We ran PBEsol on Mg$_2$CdZn$_3$Te$_6$ (space group P3m1, No. 156) and found that its compression modulus is 43 GPa.
When YSbO$_4$ (space group Cmmm, No. 65) is calculated with r2SCAN, the compression modulus is 175 GPa.